Pca2₁ HfO2 with 6.25% Ce on the cation sites, (111) film, -2% biaxial strain, Hf30Ce2O64 SQS cell, homogeneous polarization switching with polar and spacer layers interchanged
functional: HSE06 on r2SCAN+rVV10 geometries
calculated band gap (at the transition state): 4.20 eV